Calculated properties

BAs (boron arsenide) (F-43m), in biaxial tension in (110), equal strains in the plane, free along its normal
functional: HSE06 on r²SCAN geometries
remark: not checked against measurements
ideal biaxial tensile strength (estimated at the r2SCAN strain of maximum stress): 29.1 GPa